DFT results

We ran HSE on LaSH [P4/nmm] and found that its computed smallest direct gap is 0.746 eV.
We ran GGA-PBEsol on Zr2InC MAX phase [P6_3/mmc] ((0001) in-plane biaxial strain of -1.5%) and found that its V/N is 17 Å³/atom.